ZnSiCS(11-20) (space group R3m, rhombohedral), 6.6 Å film by PBE+D3(BJ) (remark: doubtful: it includes the strain energy of another functional's geometry) => E_surf 1.16 J m-2
FeSi-type PtGa(110), 10.4 Å film by GGA-PBE (remark: doubtful: it includes the strain energy of another functional's geometry) => E_surf 1.09 J m-2
Ga₅As₃Sb₂(100) (space group C2, monoclinic), 9.4 Å film by GGA-PBE => E_surf 0.69 J m-2
Si₃CGe₂(100) (space group I-4m2, tetragonal), 5.4 Å film by MACE-MPA-0 (machine-learned potential) => E_surf 0.86 J m-2
vacancy-ordered double perovskite cesium hexachlorotellurate(111), 12.5 Å film by PET-MAD-S 1.6 (machine-learned potential) => E_surf 0.09 J m-2
alpha-cristobalite silicon dioxide(100), 5.0 Å film by non-SCC DFTB (tight binding) => E_surf 0.88 J m-2; vs expt.: SiO2 (phase not stated): mean surface energy 0.287 J/m²
TaNb(010) (space group Cmmm, orthorhombic), 9.3 Å film by r²SCAN => E_surf 2.38 J m-2
W₂MoSi₆(001) (space group C222, orthorhombic), 13.3 Å film by LDA (remark: doubtful: it includes the strain energy of another functional's geometry) => E_surf 2.42 J m-2
pyrite-type ruthenium oxide(110), 6.8 Å film by r²SCAN (remark: doubtful: it includes the strain energy of another functional's geometry) => E_surf 1.91 J m-2
HfW (space group Pm-3m), (110) surface, 14.0 Å film by MACE-MPA-0 (machine-learned potential) => E_surf 2.19 J m-2
MnFe(110) (space group P4/mmm, tetragonal), 8.6 Å film by GGA-PBEsol (remark: doubtful) => E_surf 3.86 J m-2
C54 TiSi2 (space group Fddd), (100) surface, 4.8 Å film by LDA (remark: doubtful: it includes the strain energy of another functional's geometry) => E_surf 2.29 J m-2
Ni3Sn4 (space group C2/m), (001) surface, 5.0 Å film by GGA-PBE (remark: doubtful: it includes the strain energy of another functional's geometry) => E_surf 0.77 J m-2
Co₂NiSi₆(10-10) (space group P-3m1, trigonal), 13.1 Å film by PET-OMat-S (machine-learned potential) => E_surf 1.73 J m-2
nickel trialuminide (NiAl₃) (space group R-3m, rhombohedral), (11-20) facet, 8.4 Å film by SevenNet-0 (machine-learned potential) => E_surf 1.09 J m-2
TaWMo(100) (space group Fmm2, orthorhombic), 7.9 Å film by PET-MAD-S 1.6 (machine-learned potential) => E_surf 3.58 J m-2
brookite (titania), (010) facet, 9.2 Å film by GGA-PBEsol => E_surf 1.00 J m-2; vs expt.: TiO2 (brookite, Pbca): mean surface energy 1 J/m² (calorimetry)
MoGeSi(110) (space group I4mm, tetragonal), 4.6 Å film by WC (remark: doubtful: it includes the strain energy of another functional's geometry) => E_surf 2.05 J m-2
SnGeO₄(110) (space group I4₁md, tetragonal), 4.7 Å film by MACE-MPA-0 (machine-learned potential) => E_surf 0.85 J m-2
Si2CGe (space group Pmn21), (100) surface, 9.7 Å film by GGA-PBE (remark: doubtful: it includes the strain energy of another functional's geometry) => E_surf 0.48 J m-2
L10 MgIn(110), 6.9 Å film by GGA-PBE => E_surf 0.57 J m-2
CsRbClI(11-20) (space group R3m, rhombohedral), 10.2 Å film by vdW-DF-cx (remark: doubtful: it includes the strain energy of another functional's geometry) => E_surf 0.26 J m-2
bcc molybdenum(110), 13.4 Å film by MEAM (force field) => E_surf 2.84 J m-2; vs expt.: Mo (bcc, Im-3m): mean surface energy 2.2 J/m²
PtNiAlAs(100) (space group Pmn2₁, orthorhombic), 7.4 Å film by GGA-PBE => E_surf 1.17 J m-2
TiTaAl₄(010) (space group Amm2, orthorhombic), 5.9 Å film by PET-OMAD-S (machine-learned potential) => E_surf 1.93 J m-2
wurtzite GaN (space group P63mc), (10-10) surface, 5.6 Å film by PET-OMat-S (machine-learned potential) => E_surf 1.43 J m-2
Mo4Re (space group C2/m), (100) surface, 6.4 Å film by MACE-MPA-0 (machine-learned potential) => E_surf 3.00 J m-2
Cu4Zn (space group I4/m), (110) surface, 12.3 Å film by r2SCAN+D4 (remark: doubtful: it includes the strain energy of another functional's geometry) => E_surf 2.07 J m-2
wurtzite AlAs (space group P63mc), (10-10) surface, 6.9 Å film by GGA-PBE => E_surf 0.61 J m-2
vanadium-gallium (V₃Ga) (space group Cmmm, orthorhombic), (010) facet, 8.3 Å film by GGA-PBE => E_surf 1.69 J m-2
NiAl4 (space group I4/m), (001) surface, 5.8 Å film by revPBE (remark: doubtful: it includes the strain energy of another functional's geometry) => E_surf 0.92 J m-2
WMoSi₄(100) (space group C2/m, monoclinic), 8.1 Å film by GGA-PBEsol => E_surf 2.58 J m-2